Computed values

## interstitial O at the Al-terminated θ-CuAl₂(001)/N-terminated WC-type TaN(0001) coincidence interface, one impurity atom per 1.08 nm², near-coincidence match of 3:15 surface cells, in-plane rotation 15°, misfit accommodated by straining TaN 0.1% and -3.7%
RPBE results
remark: not checked against measurements; an idealized interface, with no sites tried inside the TaN
segregation energy from an interstitial site in bulk CuAl2 (negative if bound) (most stable site): -0.77 eV